Task: estimate the r2SCAN result for SiC (silicon carbide) [F-43m, #216] (compression ∥ [100], all other σij = 0).
Answer: min. Si-C distance at max. stress (neighbors defined at zero strain) 1.87 Å and length of the longest original Si–C bond at the stress maximum 1.87 Å